With rev-vdW-DF2, we obtain for SiHCl3 adsorbed on Co/Si-terminated CoSi(100) precovered with 1.3 iPr-amd per nm² (1.56 nm² cell, iPr-amd: N,N'-diisopropylacetamidinate) a shortest Cl-Co distance (adsorbate Cl, surface Co) of 2.45 Å, a length of the longest Cl-Si bond within the adsorbed species of 2.08 Å and a d_Si–H of the adsorbed species of 1.48 Å.